Calculated properties

r2SCAN gives CaLaPH2 (#63) a calculated E_g of 0.8 eV.
r²SCAN+rVV10 predicts that KAg2NpBr8 (#2) has a calculated E_g of 0.1 eV.
r2SCAN gives Nd6TcO12 (#148) (remark: 4f levels left out) a calculated E_g of 0.4 eV.
HSE06 gives C13H12ClN3O3S (#2) a calculated E_g of 4.2 eV.
HSE06 gives Ag3BiSe3 (R3c) a calculated E_g of 1.1 eV.
HSE06 predicts that CsBa2PuO6 (#14) has a calculated E_g of 3.2 eV.
HSE06 gives CdAl2SiO6 (#15) a calculated E_g of 4.5 eV.
HSE06 predicts that GdScO3 (R-3) has a calculated E_g of 6.0 eV.
HSE06 predicts that Rb3ZnMn2F9 (#164) has a calculated E_g of 5.2 eV.
HSE06 gives CoAl3O6 (R3) a calculated E_g of 4.8 eV.
HSE06 gives Sc4AuC2P (P-6m2) a calculated E_g of 0.0 eV.
HSE06 gives NaAg2Bi3S6 (#12) a calculated E_g of 1.4 eV.
r2SCAN predicts that Au4Al (Cmmm) has a calculated E_g of 0.0 eV. When Au4Al (cubic) is measured, the band gap is 0 eV (metallic, no gap).
HSE06 predicts that CaAcAsTe (#160) has a calculated E_g of 1.4 eV.
HSE06 gives Rb2NiNp3O12 (#166) a calculated E_g of 2.8 eV.
GW (G0W0 from r²SCAN) predicts that Y2(CN2)3 (#12) has a calculated E_g of 4.3 eV.